Simulation summary

At the r²SCAN level, Ba<sub>3</sub>In<sub>2</sub>O<sub>6</sub> (I4/mmm) (under biaxial strain of -2.4% in the (001) plane, other dimensions fixed) (remark: doubtful) shows a reflectivity R(λ = 589 nm) of 14.21 %. According to GGA-PBEsol, TiSe (Pnma) ((001)-plane biaxial strain: -3.6%) has a reflectivity R(λ = 589 nm) of 48.18 %, a real refractive index (589 nm) of 2.750, a k at 589 nm of 2.677, a real refractive index (193 nm) of 2.200 and a k at 193 nm of 2.387. At the WC level, LaY<sub>2</sub>RhPd<sub>2</sub>In<sub>3</sub> (Amm2) shows a reflectivity R(λ = 589 nm) of 49.46 %, a real refractive index (589 nm) of 2.941, a k at 589 nm of 2.783, a real refractive index (193 nm) of 1.235 and a k at 193 nm of 1.773. According to GGA-PBEsol, Ba2ZnSeO6 (Fm-3m) has a reflectivity R(λ = 589 nm) of 15.31 %, a real refractive index (589 nm) of 2.220, a k at 589 nm of 0.341, a real refractive index (193 nm) of 2.774 and a k at 193 nm of 0.700. According to rev-vdW-DF2, HfZrI<sub>4</sub>Cl<sub>2</sub> (C2) (under biaxial strain of +2% in the (001) plane, other dimensions fixed) has a reflectivity R(λ = 589 nm) of 14.08 %, a real refractive index (589 nm) of 2.198, a k at 589 nm of 0.071, a real refractive index (193 nm) of 2.202 and a k at 193 nm of 1.187. At the GGA-PBEsol level, CdHg3STe3 (Pmm2) shows a reflectivity R(λ = 589 nm) of 37.20 %, a real refractive index (589 nm) of 3.265, a k at 589 nm of 1.614, a real refractive index (193 nm) of 1.430 and a k at 193 nm of 2.167. According to r²SCAN, AlB2-type NbB<sub>2</sub> (P6/mmm) ([11-20]–[0001] shear strain: +3%) has a reflectivity R(λ = 589 nm) of 69.92 %, a real refractive index (589 nm) of 2.141, a k at 589 nm of 4.313, a real refractive index (193 nm) of 2.415 and a k at 193 nm of 1.985. In the lab, MgSiO3 (enstatite) shows a refractive index of 1.66 (at 589 nm, single listed value). At the SCAN+rVV10 level, MgSiO3 post-perovskite (Cmcm) shows a reflectivity R(λ = 589 nm) of 7.675 %, a real refractive index (589 nm) of 1.766, a k at 589 nm of 0.000, a real refractive index (193 nm) of 1.976 and a k at 193 nm of 0.054. According to GGA-PBEsol, InGa<sub>2</sub>NAsP (Pm) (constrained to the InAl<sub>2</sub>NAsP lattice) has a reflectivity R(λ = 589 nm) of 32.74 %, a real refractive index (589 nm) of 3.603, a k at 589 nm of 0.491, a real refractive index (193 nm) of 1.588 and a k at 193 nm of 2.471. According to GGA-PBEsol, Ti<sub>4</sub>B<sub>3</sub>C (Pm-3m) has a reflectivity R(λ = 589 nm) of 47.24 %, a real refractive index (589 nm) of 2.489, a k at 589 nm of 2.588, a real refractive index (193 nm) of 1.682 and a k at 193 nm of 2.873. At the r²SCAN level, Ga<sub>3</sub>B<sub>3</sub>As<sub>4</sub>Sb<sub>2</sub> (P3m1) shows a reflectivity R(λ = 589 nm) of 35.14 %, a real refractive index (589 nm) of 3.856, a k at 589 nm of 0.445, a real refractive index (193 nm) of 1.426 and a k at 193 nm of 2.931. According to GGA-PBEsol, La<sub>5</sub>CoSn (P4/mmm) has a reflectivity R(λ = 589 nm) of 63.04 %, a real refractive index (589 nm) of 2.806, a k at 589 nm of 3.985, a real refractive index (193 nm) of 0.776 and a k at 193 nm of 2.124. At the r²SCAN level, Co<sub>2</sub>CuIn (P4/mmm) shows a reflectivity R(λ = 589 nm) of 48.59 %, a real refractive index (589 nm) of 2.635, a k at 589 nm of 2.700, a real refractive index (193 nm) of 1.287 and a k at 193 nm of 2.110. At the GGA-PBEsol level, HfZr2Pd4As4 (Pm) shows a reflectivity R(λ = 589 nm) of 51.76 %, a real refractive index (589 nm) of 3.705, a k at 589 nm of 2.930, a real refractive index (193 nm) of 1.910 and a k at 193 nm of 1.997. At the HSE06+BSE level, CaPO3 (R-3) shows a reflectivity R(λ = 589 nm) of 17.43 % and a real refractive index (589 nm) of 2.434. At the r²SCAN level, Sr<sub>2</sub>Ni<sub>2</sub>GeSi (P4mm) shows a reflectivity R(λ = 589 nm) of 49.53 %, a real refractive index (589 nm) of 1.540, a k at 589 nm of 2.399, a real refractive index (193 nm) of 1.426 and a k at 193 nm of 1.377. At the r²SCAN-L level, SrMgSn<sub>2</sub>Se<sub>4</sub> (Cmmm) ((100)-plane biaxial strain: -1.5%) shows a reflectivity R(λ = 589 nm) of 48.77 %, a real refractive index (589 nm) of 3.760, a k at 589 nm of 2.588, a real refractive index (193 nm) of 1.550 and a k at 193 nm of 1.833. According to r²SCAN, TaCoNi<sub>2</sub> (Amm2) has a reflectivity R(λ = 589 nm) of 60.26 %, a k at 589 nm of 3.844 and a real refractive index (193 nm) of 1.234. According to r²SCAN+rVV10, SnZrSe<sub>4</sub> (C2/m) has a reflectivity R(λ = 589 nm) of 30.72 %, a real refractive index (589 nm) of 2.988, a k at 589 nm of 1.162, a real refractive index (193 nm) of 1.777 and a k at 193 nm of 2.480. According to r²SCAN, stannite Cu<sub>2</sub>HgSnSe<sub>4</sub> (I-42m) has a reflectivity R(λ = 589 nm) of 28.91 %, a real refractive index (589 nm) of 2.814, a k at 589 nm of 1.135, a real refractive index (193 nm) of 2.052 and a k at 193 nm of 1.698. According to GGA-PBEsol, In<sub>4</sub>PAs<sub>2</sub>Sb (I-4) has a reflectivity R(λ = 589 nm) of 39.64 %, a real refractive index (589 nm) of 3.692, a k at 589 nm of 1.565, a real refractive index (193 nm) of 0.924 and a k at 193 nm of 2.256. At the GGA-PBEsol level, TiNb<sub>3</sub>S<sub>6</sub>Se<sub>2</sub> (R-3m) shows a reflectivity R(λ = 589 nm) of 29.98 %, a real refractive index (589 nm) of 2.204, a k at 589 nm of 1.525, a real refractive index (193 nm) of 1.862 and a k at 193 nm of 1.917. According to GGA-PBEsol, PdNi2Si2 (I4/mmm) (at 6 GPa) has a reflectivity R(λ = 589 nm) of 58.59 %, a real refractive index (589 nm) of 2.995, a k at 589 nm of 3.601, a real refractive index (193 nm) of 1.752 and a k at 193 nm of 2.103. At the GGA-PBEsol level, Hf<sub>6</sub>PtAl<sub>2</sub> (P-62m) (uniaxially strained by +1.6% along [1-100], zero transverse strain) shows a reflectivity R(λ = 589 nm) of 53.71 %, a real refractive index (589 nm) of 3.956, a k at 589 nm of 3.102, a real refractive index (193 nm) of 1.568 and a k at 193 nm of 1.988. At the TPSS level, BaRhO<sub>3</sub> (P6<sub>3</sub>/mmc) shows a reflectivity R(λ = 589 nm) of 19.43 %, a real refractive index (589 nm) of 2.559, a k at 589 nm of 0.194 and a real refractive index (193 nm) of 1.569. According to r²SCAN, Al2Mo5 (R-3m) has a reflectivity R(λ = 589 nm) of 54.44 %, a real refractive index (589 nm) of 3.913, a k at 589 nm of 3.196, a real refractive index (193 nm) of 1.119 and a k at 193 nm of 2.503. According to GGA-PBEsol, Ni<sub>2</sub>CuSn (Amm2) (constrained to the Ni<sub>2</sub>AgSn lattice) has a reflectivity R(λ = 589 nm) of 48.59 %, a real refractive index (589 nm) of 2.596, a k at 589 nm of 2.696, a real refractive index (193 nm) of 1.329 and a k at 193 nm of 2.256. At the GGA-PBEsol level, HfTa<sub>2</sub>TiO<sub>8</sub> (P2/m) (remark: doubtful) shows a reflectivity R(λ = 589 nm) of 5.562 %, a real refractive index (589 nm) of 1.613, a k at 589 nm of 0.068, a real refractive index (193 nm) of 1.928 and a k at 193 nm of 1.139. At the LDA level, TiMn4Al (F-43m) (-4.5% biaxial strain in the (111) plane) shows a reflectivity R(λ = 589 nm) of 69.36 %, a real refractive index (589 nm) of 3.531, a k at 589 nm of 5.056, a real refractive index (193 nm) of 0.869 and a k at 193 nm of 2.437. At the LDA level, YAgO<sub>3</sub> (R-3c) shows a reflectivity R(λ = 589 nm) of 22.68 %, a real refractive index (589 nm) of 2.109, a k at 589 nm of 1.116, a real refractive index (193 nm) of 2.094 and a k at 193 nm of 1.331. According to r²SCAN+D4, ordered HgSe<sub>0.75</sub>S<sub>0.25</sub> (P-1) (remark: doubtful: the cells may differ in a second way, such as a distortion that only some of them made, so their differences needn't come from the stated change) has a reflectivity R(λ = 589 nm) of 30.16 %. In experiments on ZnTe (cubic, point group -43m, F-43m) at ambient pressure, the refractive index is 3.06 (single crystal, at 589 nm). According to GGA-PBEsol, ZnTe (P63/mmc) (at 4 GPa) has a reflectivity R(λ = 589 nm) of 34.45 %, a real refractive index (589 nm) of 3.787, a k at 589 nm of 0.441, a real refractive index (193 nm) of 1.477 and a k at 193 nm of 2.223.